Simulation summary

bare Cu(111), reaction [C4H9S]* + Si(NCO)4 → NCO* + [C4H9S]Si(NCO)3 at a full inhibitor layer of butanethiol (bound by BuSH → C4H9S* + ½ H2; 6.1 per nm²), 1.48 nm² cell, gas at 10 Pa by transition-state theory on rev-vdW-DF2//r²SCAN+rVV10 (remark: not checked against measurements; a surface atom is drawn up, over an unknown barrier; an inhibitor lifts off the surface, over an unknown barrier; from a constrained structure, not a true saddle; the final products' energy is unknown; with estimated vibrations) -> log10 of the net rate per site in s⁻¹, ignoring competing reactions (150 °C) -48.7, log10 of the net rate per site in s⁻¹, ignoring competing reactions (250 °C) -39.8, log10 of the net rate per site in s⁻¹, ignoring competing reactions (350 °C) -33.7
bare W(110), reaction [C7H5O2]* + MoCl5 → Cl* + [C7H5O2]MoCl4* at a full inhibitor layer of benzoic acid (bound by PhCOOH → C7H5O2* + ½ H2; 2.0 per nm²), 1.48 nm² cell, gas at 10 Pa by transition-state theory on r²SCAN+rVV10 (remark: not checked against measurements; from a constrained structure, not a true saddle; the product can fall back, so it assumes a further step that takes 1 s; with estimated vibrations) -> log10 of the net rate per site in s⁻¹, ignoring competing reactions (250 °C) -0.8, log10 of the net rate per site in s⁻¹, ignoring competing reactions (400 °C) -1.1, log10 of the net rate per site in s⁻¹, ignoring competing reactions (550 °C) -3.3
a-HfO2 with an OH site density of 6.7 sites/nm², reaction O-[C3H9Si]* + GaMe3 → O-GaMe2* + [C3H9Si]Me (GaMe3 = trimethylgallium) at a full inhibitor layer of (dimethylamino)trimethylsilane (bound by SiMe3(NMe2) + H* → SiC3H9* + C2H7N; 2.5 per nm²), less one molecule per cell,, 1.19 nm² slab cell, gas phase at 10 Pa by transition-state theory on ωB97M-V//r²SCAN+rVV10 (remark: not checked against measurements; one patch of a glass that a learned potential made; with estimated vibrations) -> log10 of the net rate per site in s⁻¹, ignoring competing reactions (150 °C) -18.0, log10 of the net rate per site in s⁻¹, ignoring competing reactions (250 °C) -15.0, log10 of the net rate per site in s⁻¹, ignoring competing reactions (350 °C) -13.0
bare Ru(0001), reaction Ru(EtCp)2 → C14H17Ru* + H* (by C-H scission; Ru(EtCp)2 = bis(ethylcyclopentadienyl)ruthenium) at a full inhibitor layer of acetone (bound by acetone → C3H5O* + ½ H2; 4.4 per nm²), less one molecule per cell,, 1.57 nm² cell, gas at 10 Pa by transition-state theory on optB88-vdW//r²SCAN+rVV10 (remark: not checked against measurements; an unconfirmed saddle; assumes that the H is carried off; the inhibitors move aside, over an unknown barrier; with estimated vibrations) -> log10 of the net rate per site in s⁻¹, ignoring competing reactions (150 °C) 4.0, log10 of the net rate per site in s⁻¹, ignoring competing reactions (250 °C) 3.8, log10 of the net rate per site in s⁻¹, ignoring competing reactions (350 °C) 3.2
bare (100) face of TiN, reaction [C6H5N]H* + Mn(iPr-amd)2 → [C6H5N]Mn(iPr-amd)* + HiPr-amd (Mn(iPr-amd)2 = bis(N,N'-diisopropylacetamidinato)manganese) at a full inhibitor layer of aniline (bound by aniline → C6H6N* + ½ H2; 4.5 per nm²), less one molecule per cell,, 1.78 nm² slab cell, gas phase at 10 Pa by transition-state theory on optB88-vdW//r²SCAN+rVV10 (remark: not checked against measurements; a higher saddle may lie on the way; an unconfirmed saddle; the separated products may be too high; with estimated vibrations) -> log10 of the net rate per site in s⁻¹, ignoring competing reactions (150 °C) -26.0, log10 of the net rate per site in s⁻¹, ignoring competing reactions (250 °C) -22.0, log10 of the net rate per site in s⁻¹, ignoring competing reactions (350 °C) -19.2
clean Co(0001), reaction C4H7O* + H2 → butanal + H* at a full inhibitor layer of butanal (bound by butanal → C4H7O* + ½ H2; 6.1 per nm²), 1.47 nm² slab cell, gas phase at 10 Pa by transition-state theory on r²SCAN+rVV10 (remark: this method missed its lab check on layers' densities and losses; a higher saddle may lie on the way; an upper limit; the reference surface relaxed to a lower form; the surface rearranged as it relaxed) -> log10 of the net rate per site in s⁻¹, ignoring competing reactions (150 °C) -3.4, log10 of the net rate per site in s⁻¹, ignoring competing reactions (250 °C) -2.3, log10 of the net rate per site in s⁻¹, ignoring competing reactions (350 °C) -1.6, log10 of the net rate per site in s⁻¹, ignoring competing reactions (450 °C) -1.0
Mo(110)-(2×1)-O (0.5 ML, threefold hollow sites), reaction [C4H9S]* + MoCl5 → Cl* + [C4H9S]MoCl4* at a full inhibitor layer of butanethiol (bound by BuSH → C4H9S* + ½ H2; 5.0 per nm²), less one molecule per cell,, 1.82 nm² slab cell, gas phase at 10 Pa by transition-state theory on rev-vdW-DF2//r²SCAN+rVV10 (remark: not checked against measurements; each molecule is taken to wait as the bound ion; from a constrained structure, not a true saddle; the adsorbed precursor is ionized, so this holds only at about one per cell; the product can fall back, so it assumes a further step that takes 1 s; the reference layer relaxed to a lower form; the top may be a constrained point on the way into the layer; with estimated vibrations) -> log10 of the net rate per site in s⁻¹, ignoring competing reactions (250 °C) -3.7, log10 of the net rate per site in s⁻¹, ignoring competing reactions (400 °C) -5.9, log10 of the net rate per site in s⁻¹, ignoring competing reactions (550 °C) -7.4
bare (110) face of RuO2, reaction HfCl4 → HfCl3* + Cl*, 1.18 nm² slab cell, gas phase at 10 Pa by transition-state theory on r²SCAN+rVV10 (remark: this method missed its lab check on sticking probabilities; r2SCAN+rVV10's magnetism here may be an artefact) -> log10 of the net rate per site in s⁻¹, ignoring competing reactions (150 °C) 4.2, log10 of the net rate per site in s⁻¹, ignoring competing reactions (250 °C) 4.1, log10 of the net rate per site in s⁻¹, ignoring competing reactions (350 °C) 4.1, log10 of the net rate per site in s⁻¹, ignoring competing reactions (450 °C) 4.0
a-WO3 surface (4.1 OH nm⁻²) representing the native oxide of tungsten, reaction C5H13O2Si* + H2 → C5H14O2Si + H* at a full inhibitor layer of trimethoxy(propyl)silane (bound by Si(nPr)(OMe)3 + H* → SiC5H13O2* + CH4O; 2.0 per nm²), 1.46 nm² slab cell, gas phase at 10 Pa by transition-state theory on r²SCAN+rVV10 (remark: this method missed its lab check on layers' densities and losses; one patch of a glass that a learned potential made; the saddle covers only part of the step; with estimated vibrations) -> log10 of the net rate per site in s⁻¹, ignoring competing reactions (150 °C) -26.7, log10 of the net rate per site in s⁻¹, ignoring competing reactions (250 °C) -21.1, log10 of the net rate per site in s⁻¹, ignoring competing reactions (350 °C) -17.4, log10 of the net rate per site in s⁻¹, ignoring competing reactions (450 °C) -14.6
clean CoSi2(111) terminated by a Si-Co-Si trilayer, reaction HfCl4 → HfCl3* + Cl* at a full inhibitor layer of (dimethylamino)trimethylsilane (bound by SiMe3(NMe2) → SiC5H14N* + H*; 2.7 per nm²), less one molecule per cell,, 1.10 nm² slab cell, gas phase at 10 Pa by transition-state theory on r²SCAN+rVV10 (remark: not checked against measurements; from a constrained structure, not a true saddle; the product can fall back, so it assumes a further step that takes 1 s; the top may be a constrained point on the way into the layer; with estimated vibrations) -> log10 of the net rate per site in s⁻¹, ignoring competing reactions (150 °C) -0.7, log10 of the net rate per site in s⁻¹, ignoring competing reactions (250 °C) -3.0, log10 of the net rate per site in s⁻¹, ignoring competing reactions (350 °C) -4.6
hydroxylated monoclinic ZrO2(-111), with 4.5 bridging OH per nm², reaction O-H* + Ru(C6H6)(chd) → O-Ru(chd)(C6H6·H)* (Ru(C6H6)(chd) = (benzene)(1,3-cyclohexadiene)ruthenium), 1.33 nm² cell, gas at 10 Pa by transition-state theory on rev-vdW-DF2//r²SCAN+rVV10 (remark: this method missed its lab check on sticking probabilities; a higher saddle may lie on the way; a lower path may exist; the product can fall back, so it assumes a further step that takes 1 s; with estimated vibrations) -> log10 of the net rate per site in s⁻¹, ignoring competing reactions (150 °C) -19.9, log10 of the net rate per site in s⁻¹, ignoring competing reactions (250 °C) -18.9, log10 of the net rate per site in s⁻¹, ignoring competing reactions (350 °C) -18.3, log10 of the net rate per site in s⁻¹, ignoring competing reactions (450 °C) -17.9
hydroxylated (0001) surface of hexagonal La2O3 with 10.0 OH groups per nm², reaction O-H* + Hf(NMe2)4 → O-Hf(NMe2)3* + HNMe2 (Hf(NMe2)4 = tetrakis(dimethylamido)hafnium), 1.20 nm² slab cell, gas phase at 10 Pa by transition-state theory on rev-vdW-DF2//r²SCAN+rVV10 (remark: this method missed its lab check on sticking probabilities; a lower path may exist; includes a rearrangement of the surface; other bonds change too; the slab has a lower form; the surface has many forms, and lower ones may exist) -> log10 of the net rate per site in s⁻¹, ignoring competing reactions (150 °C) 4.1, log10 of the net rate per site in s⁻¹, ignoring competing reactions (250 °C) 4.0, log10 of the net rate per site in s⁻¹, ignoring competing reactions (350 °C) 2.7, log10 of the net rate per site in s⁻¹, ignoring competing reactions (450 °C) 1.2
distorted cubic TaN(100), bare, reaction HfCp(NMe2)3 → Hf(C5H5)(NMe2)2* + NMe2* (HfCp(NMe2)3 = (cyclopentadienyl)tris(dimethylamido)hafnium), 1.54 nm² slab cell, gas phase at 10 Pa by transition-state theory on r²SCAN+rVV10 (remark: this method missed its lab check on sticking probabilities; a structure isn't fully relaxed; includes a rearrangement of the surface; the ideal slab's distortion is peculiar to this cell) -> log10 of the net rate per site in s⁻¹, ignoring competing reactions (150 °C) 4.1, log10 of the net rate per site in s⁻¹, ignoring competing reactions (250 °C) 4.1, log10 of the net rate per site in s⁻¹, ignoring competing reactions (350 °C) 3.9, log10 of the net rate per site in s⁻¹, ignoring competing reactions (450 °C) 3.7
a-SiO2 with an OH site density of 4.1 sites/nm², reaction Ru(tmm)(CO)3 → Ru(tmm)(CO)2* + CO (Ru(tmm)(CO)3 = tricarbonyl(trimethylenemethane)ruthenium) at a full inhibitor layer of (dimethylamino)dimethyl(3,3,3-trifluoropropyl)silane (bound by SiMe2(C2H4CF3)(NMe2) + H* → SiC5H10F3* + C2H7N; 2.1 per nm²), less one molecule per cell,, 1.45 nm² slab cell, gas phase at 10 Pa by transition-state theory on r²SCAN+rVV10 (remark: not checked against measurements; one patch of a glass that a learned potential made; the slab has a lower form; with estimated vibrations) -> log10 of the net rate per site in s⁻¹, ignoring competing reactions (150 °C) -16.0, log10 of the net rate per site in s⁻¹, ignoring competing reactions (250 °C) -13.2, log10 of the net rate per site in s⁻¹, ignoring competing reactions (350 °C) -11.4
bare (110) face of NiAl, reaction Ru(EtCp)2 → C14H17Ru* + H* (by C-H scission; Ru(EtCp)2 = bis(ethylcyclopentadienyl)ruthenium), 0.92 nm² slab cell, gas phase at 10 Pa by transition-state theory on rev-vdW-DF2//r²SCAN+rVV10 (remark: this method missed its lab check on sticking probabilities; assumes that the H is carried off; crowded by its periodic images) -> log10 of the net rate per site in s⁻¹, ignoring competing reactions (150 °C) 0.4, log10 of the net rate per site in s⁻¹, ignoring competing reactions (250 °C) 0.3, log10 of the net rate per site in s⁻¹, ignoring competing reactions (350 °C) 0.2, log10 of the net rate per site in s⁻¹, ignoring competing reactions (450 °C) 0.2
clean Ir(111), reaction Ru(EtCp)2 → Ru(EtCp)* + EtCp* (Ru(EtCp)2 = bis(ethylcyclopentadienyl)ruthenium) at a full inhibitor layer of aniline (bound by aniline → aniline*; 1.3 per nm²), 1.59 nm² slab cell, gas phase at 10 Pa by transition-state theory on rev-vdW-DF2//r²SCAN+rVV10 (remark: not checked against measurements; from a constrained structure, not a true saddle; the product can fall back, so it assumes a further step that takes 1 s; the top may be a constrained point on the way into the layer; with estimated vibrations) -> log10 of the net rate per site in s⁻¹, ignoring competing reactions (150 °C) 2.3, log10 of the net rate per site in s⁻¹, ignoring competing reactions (250 °C) 1.1, log10 of the net rate per site in s⁻¹, ignoring competing reactions (350 °C) -1.2
GaN(0001), with OH on three in four of the top Ga atoms and H2O on the rest, reaction Ru(tmm)(CO)3 → Ru(tmm)(CO)2* + CO (Ru(tmm)(CO)3 = tricarbonyl(trimethylenemethane)ruthenium), 1.05 nm² cell, gas at 10 Pa by transition-state theory on rev-vdW-DF2//r²SCAN+rVV10 (remark: this method missed its lab check on sticking probabilities; the polar slab has an unscreened field; the slab has a lower form) -> log10 of the net rate per site in s⁻¹, ignoring competing reactions (150 °C) -16.2, log10 of the net rate per site in s⁻¹, ignoring competing reactions (250 °C) -13.1, log10 of the net rate per site in s⁻¹, ignoring competing reactions (350 °C) -11.0, log10 of the net rate per site in s⁻¹, ignoring competing reactions (450 °C) -9.4
a-Si2N2O with mixed termination (1.7 NH2 + 3.4 OH + 3.4 NH per nm²), reaction N-H* + Ru(EtCp)2 → N-Ru(EtCp)* + EtCpH (Ru(EtCp)2 = bis(ethylcyclopentadienyl)ruthenium) at a full inhibitor layer of (dimethylamino)trimethylsilane (bound by SiMe3(NMe2) + H* → SiC3H9* + C2H7N; 2.5 per nm²), less one molecule per cell,, 1.18 nm² slab cell, gas phase at 10 Pa by transition-state theory on ωB97M-V//r²SCAN+rVV10 (remark: not checked against measurements; its edge-sharing tetrahedra may be unusually reactive; one patch of a glass that a learned potential made; the slab has a lower form; with estimated vibrations) -> log10 of the net rate per site in s⁻¹, ignoring competing reactions (150 °C) -29.5, log10 of the net rate per site in s⁻¹, ignoring competing reactions (250 °C) -24.2, log10 of the net rate per site in s⁻¹, ignoring competing reactions (350 °C) -20.5
amorphous TiO2 at an OH density of 4.1 nm⁻², with the O-Ru(C5H5)(CO)2* product of RuCpEt(CO)2 + O-H* → O-Ru(C5H5)(CO)2* + C2H6, reaction Ru(C5H5)(CO)2* + H2 → RuH(CO)2* + CpH, 1.46 nm² slab cell, gas phase at 10 Pa by transition-state theory on r²SCAN+rVV10 (remark: not checked against measurements; one patch of a glass that a learned potential made; with estimated vibrations) -> log10 of the net rate per site in s⁻¹, ignoring competing reactions (150 °C) -22.6, log10 of the net rate per site in s⁻¹, ignoring competing reactions (250 °C) -17.7, log10 of the net rate per site in s⁻¹, ignoring competing reactions (350 °C) -14.3, log10 of the net rate per site in s⁻¹, ignoring competing reactions (450 °C) -11.8
clean Pt(111), reaction Ru(tmm)(CO)3 → C7H5O3Ru* + H* (by C-H scission; Ru(tmm)(CO)3 = tricarbonyl(trimethylenemethane)ruthenium) at a full inhibitor layer of 3-hexyne (bound by hexyne → C6H9* + ½ H2; 3.0 per nm²), less one molecule per cell,, 1.67 nm² slab cell, gas phase at 10 Pa by transition-state theory on rev-vdW-DF2//r²SCAN+rVV10 (remark: not checked against measurements; assumes that the H is carried off; with estimated vibrations) -> log10 of the net rate per site in s⁻¹, ignoring competing reactions (150 °C) -5.7, log10 of the net rate per site in s⁻¹, ignoring competing reactions (250 °C) -5.0, log10 of the net rate per site in s⁻¹, ignoring competing reactions (350 °C) -4.5
a-Al2O3 with an OH site density of 7.2 sites/nm², reaction O-H* + MoO2Cl2 → O-MoO2Cl* + HCl at a full inhibitor layer of acetylacetone (enol) (bound by Hacac + OH* → C5H7O2* + H2O; 3.6 per nm²), less one molecule per cell,, 1.11 nm² slab cell, gas phase at 10 Pa by transition-state theory on HSE06-D3(BJ)//r²SCAN+rVV10 (remark: not checked against measurements; from a constrained structure, not a true saddle; one patch of a glass that a learned potential made; the slab has a lower form; the top may be a constrained point on the way into the layer; with estimated vibrations) -> log10 of the net rate per site in s⁻¹, ignoring competing reactions (250 °C) 0.2, log10 of the net rate per site in s⁻¹, ignoring competing reactions (400 °C) -0.1, log10 of the net rate per site in s⁻¹, ignoring competing reactions (550 °C) -0.3
amorphous MoO3 with 4.1 OH/nm² (model of the native oxide on Mo), reaction Ru(EtCp)2 → C14H17Ru* + H* (by C-H scission; Ru(EtCp)2 = bis(ethylcyclopentadienyl)ruthenium) at a full inhibitor layer of aniline (bound by aniline + OH* → C6H6N* + H2O; 2.7 per nm²), 1.46 nm² slab cell, gas phase at 10 Pa by transition-state theory on rev-vdW-DF2//r²SCAN+rVV10 (remark: not checked against measurements; from a constrained structure, not a true saddle; one patch of a glass that a learned potential made; the product can fall back, so it assumes a further step that takes 1 s; with estimated vibrations) -> log10 of the net rate per site in s⁻¹, ignoring competing reactions (150 °C) -11.2, log10 of the net rate per site in s⁻¹, ignoring competing reactions (250 °C) -11.6, log10 of the net rate per site in s⁻¹, ignoring competing reactions (350 °C) -12.0
clean (010) surface of orthorhombic NiSi (Pnma, b < a and b < c), reaction Hf(NEtMe)4 → HfC9H24N3* + C3H8N* (Hf(NEtMe)4 = tetrakis(ethylmethylamido)hafnium), 2.26 nm² slab cell, gas phase at 10 Pa by transition-state theory on rev-vdW-DF2//r²SCAN+rVV10 (remark: this method missed its lab check on sticking probabilities; the slab has a lower form) -> log10 of the net rate per site in s⁻¹, ignoring competing reactions (150 °C) 4.1, log10 of the net rate per site in s⁻¹, ignoring competing reactions (250 °C) 4.0, log10 of the net rate per site in s⁻¹, ignoring competing reactions (350 °C) 2.2, log10 of the net rate per site in s⁻¹, ignoring competing reactions (450 °C) -0.9
wz-CoO(0001) with 5.7 bridging OH nm⁻², as a model of the native oxide on cobalt, reaction O-H* + MoO2Cl2 → O-MoO2Cl* + HCl at a full inhibitor layer of aniline (bound by aniline + OH* → C6H6N* + H2O; 3.6 per nm²), less one molecule per cell,, 1.40 nm² slab cell, gas phase at 10 Pa by transition-state theory on HSE06-D3(BJ)//r²SCAN+rVV10 (remark: not checked against measurements; the reference layer relaxed to a lower form; with estimated vibrations) -> log10 of the net rate per site in s⁻¹, ignoring competing reactions (250 °C) 0.2, log10 of the net rate per site in s⁻¹, ignoring competing reactions (400 °C) 2.9, log10 of the net rate per site in s⁻¹, ignoring competing reactions (550 °C) 3.6